First-principles data

ordered Mg0.5Hg0.5Se [Pm, no. 6], under biaxial strain of +1% in the (001) plane, other dimensions fixed; DFT-PBEsol; mean electron mass: 0.07 electron masses
Al2B3N3P2 [Cm, no. 8]; DFT (LDA); mean electron mass: 0.43 electron masses
PbCd5S3Se3 [Cm, no. 8]; optB88-vdW; mean electron mass: 0.19 electron masses
In5GaSe6, freestanding sheet; PBE+D3(BJ); mean electron mass: 0.18 electron masses
LaCuS2 [P21/c, no. 14], uniaxially strained by -2% along [010]; DFT-PBE; mean electron mass: 0.51 electron masses
ordered K0.4Na0.6Br [I4/mmm, no. 139]; DFT-PBEsol; mean electron mass: 0.34 electron masses
ordered Na0.5Li0.5NbO3 [R3, no. 146], (0001)-plane biaxial strain: -1%; DFT-PBEsol; mean electron mass: 1.23 electron masses
ordered YSc0.5In0.5N2 [Cccm, no. 66]; DFT (LDA); mean electron mass: 0.28 electron masses
ordered Sc0.625Al0.375N [R-3m, no. 166], under an applied pressure of 8 GPa; DFT (r2SCAN); mean electron mass: 0.34 electron masses
CuTaS3 [Pnma], +2.4% biaxial strain in the (001) plane, other dimensions held; DFT-PBEsol; mean electron mass: 1.08 electron masses
cubic LaAlO3 [Pm-3m]; PBE+D3; mean electron mass: 0.55 electron masses
Al6MoO12 [R-3, no. 148]; DFT (r2SCAN) (remark: doubtful); mean electron mass: 6.66 electron masses
ordered Ga0.75Al0.25P0.75As0.25 [R3m, no. 160], under biaxial strain of -4.5% in the (11-20) plane, other dimensions fixed; PW91; mean electron mass: 0.36 electron masses
InGa5P3As3 [Cm, no. 8]; DFT (r2SCAN); mean electron mass: 0.11 electron masses
Hf3ZrO8 [P-4m2]; DFT-PBE; mean electron mass: 1.05 electron masses
ScSn2NbO6 [Amm2]; DFT-PBE; mean electron mass: 0.42 electron masses
SrPb2Zr3O9 [Amm2]; mBJ; mean electron mass: 0.76 electron masses
ordered Hg0.75Zn0.25S0.75Se0.25 [Pm, no. 6], lattice fixed to that of Cd3ZnS3Se; DFT (r2SCAN) (remark: doubtful: the gap is so narrow that the bands may be inverted); mean electron mass: 0.04 electron masses
ordered Al0.75In0.25N [Cm, no. 8], uniaxially strained by +0.75% along [010]; DFT-PBEsol; mean electron mass: 0.24 electron masses
C3Si2 [R3m], +1.5% biaxial strain in the (0001) plane, other dimensions held; DFT (r2SCAN); mean electron mass: 0.42 electron masses
ordered Ge0.2Si0.8C [I-4m2, no. 119], uniaxially strained by +2.4% along [110]; DFT-PBEsol (remark: doubtful); mean electron mass: 0.30 electron masses
TiO2 [P6222, no. 180]; GLLB-SC; mean electron mass: 1.43 electron masses [experimental value: TiO2 (anatase, I41/amd): electron mass = 1 m_e (single crystal)]
CdSnO2 [P4mm, no. 99]; rev-vdW-DF2; mean electron mass: 0.38 electron masses
Ga2BP3 [P3m1]; DFT-PBEsol; mean electron mass: 0.38 electron masses